We ran DFT (PBE) on the monoclinic CrFeB8(110) surface in P2/m, no. 10 (7.4 Å film) (remark: doubtful) and found that its γ_surf is 1.87 J m-2.
We ran MACE-MPA-0+D3(BJ) (machine-learned potential) on the (11-20) surface of In5P2As3 in R3m (4.2 Å film) and found that its γ_surf is 0.62 J m-2.
We ran DFT (PBEsol) on the monoclinic Ag2CuSn(010) surface in P21/m, no. 11 (4.5 Å film) and found that its γ_surf is 0.86 J m-2.
We ran DFT (PBEsol) on the tetragonal ordered Zr0.5Ti0.5O2(100) surface in I-4m2, no. 119 (7.8 Å film) and found that its γ_surf is 0.69 J m-2.
When the (10-10) surface of wurtzite CdS in P63mc (14.3 Å film) is calculated with PET-OMAD-S+D3(BJ) (machine-learned potential), the γ_surf is 0.61 J m-2.
When the scheelite-type CaZnF4(001) surface (11.0 Å film) is calculated with PET-MAD-S 1.6 (machine-learned potential), the γ_surf is 0.62 J m-2.
When the orthorhombic ordered In0.5Ga0.5S0.5Te0.5(100) surface in Pmn21, no. 31 (8.2 Å film) is calculated with DFT (PBE) (remark: doubtful: it includes the strain energy of another functional's geometry), the γ_surf is 0.06 J m-2.
We ran DFT (PBE) on the rhombohedral In5NP2As2(11-20) surface in R3m, no. 160 (6.2 Å film) and found that its γ_surf is 0.47 J m-2.
When the hexagonal lithium arsenide(11-20) surface in P6/mmm, no. 191 (4.5 Å film) is calculated with PBE+D3(BJ), the γ_surf is 0.65 J m-2.
We ran DFT (PBEsol) on the rhombohedral antimony(0001) surface (7.4 Å film) and found that its γ_surf is 0.28 J m-2.
We ran MACE-MPA-0 (machine-learned potential) on the (100) surface of MgSiO3 in C2/m (20.7 Å film) and found that its γ_surf is 0.86 J m-2.
When the (11-20) surface of SrPtAs in P63/mmc (4.3 Å film) is calculated with DFT-LDA (remark: doubtful: it includes the strain energy of another functional's geometry), the γ_surf is 0.92 J m-2.
When the rock-salt indium nitride(001) surface in Fm-3m, no. 225 (14.1 Å film) is calculated with PW91 (remark: doubtful: it includes the strain energy of another functional's geometry), the γ_surf is 0.74 J m-2.
We ran PBEsol+D3 on the monoclinic ordered GaP0.5As0.5(100) surface in C2/m, no. 12 (13.1 Å film) and found that its γ_surf is 1.28 J m-2.
When the orthorhombic ordered NbAs0.5P0.5(010) surface in Imm2, no. 44 (8.5 Å film) is calculated with DFT (PBEsol), the γ_surf is 2.80 J m-2.
We ran EAM (force field) on the monoclinic AgCu6(001) surface in C2/m, no. 12 (17.2 Å film) and found that its γ_surf is 1.65 J m-2.